crystal & system & method & remark & result \\
\hline
melt-quenched amorphous InGaZnO$_{4}$ (quench rate 3 K/ps) & In atom (bonded to 5 O; 3.21 Å from the defect) at interstitial H (charge +1; as a hydroxyl; nearest metals Zn at 2.6 Å, Ga at 2.6 Å, Zn at 2.7 Å, In at 2.8 Å and In at 3.2 Å) & DFT (r2SCAN) & such values missed their lab check, which had only other elements; a learned potential made the glass; includes a lasting rearrangement of the glass & quadrupole coupling C_Q of ¹¹⁵In 189 MHz; field-gradient asymmetry η 0.69 \\
amorphous In2O3 & In atom (bonded to 5 O; to 6 O without the defect; 2.06 Å from the defect) at an O vacancy (charge +2; the missing O was bonded to 3 In; nearest metals In at 2.1 Å, In at 2.1 Å, In at 2.3 Å, In at 3.5 Å and In at 3.6 Å) & DFT (r2SCAN) & such values missed their lab check, which had only other elements; a learned potential made the glass; includes a lasting rearrangement of the glass & quadrupole coupling C_Q of ¹¹⁵In 222 MHz; field-gradient asymmetry η 0.45 \\
non-crystalline In-Ga oxide of metal composition In:Ga = 3:1 & In atom (bonded to 4 O; to 5 O without the defect; 2.61 Å from the defect) at an O vacancy (charge 0; the missing O was bonded to 2 In and 1 Ga; nearest metals Ga at 1.6 Å, In at 2.2 Å, In at 2.6 Å, Ga at 3.0 Å and In at 3.6 Å) & HSE06 on r2SCAN geometries & such values missed their lab check, which had only other elements; a learned potential made the glass & quadrupole coupling C_Q of ¹¹⁵In -341 MHz \\